First-principles data

Q: What does r2SCAN give for Sr2CuAu4Ga3 (No. 115)?
A: The magnitude of e²qQ/h at the Cu site is 11.6 MHz and the highest zero-field quadrupole resonance frequency of the Cu nuclei is 5.82 MHz.

Task: estimate the r2SCAN result for RbCrP2O5S2 (C2).
Answer: magnitude of e²qQ/h at the Cr site 9.41 MHz, highest zero-field quadrupole resonance frequency of the Cr nuclei 4.72 MHz, main component Vzz of the EFG tensor at P 5.43 ×10²¹ V/m², EFG asymmetry parameter η at the P site 0.41, main component Vzz of the EFG tensor at S 15.6 ×10²¹ V/m² and EFG asymmetry parameter η at the S site 0.69

Q: What does r2SCAN give for barium gallate (No. 40)?
A: The magnitude of e²qQ/h at the Ga site is 8.18 MHz and the highest zero-field quadrupole resonance frequency of the Ga nuclei is 4.21 MHz.

Task: estimate the r2SCAN+U result for NiTiF6 (No. 148).
Answer: magnitude of e²qQ/h at the Ti site 2.13 MHz, highest zero-field quadrupole resonance frequency of the Ti nuclei 0.456 MHz, main component Vzz of the EFG tensor at F 9.33 ×10²¹ V/m² and EFG asymmetry parameter η at the F site 0.18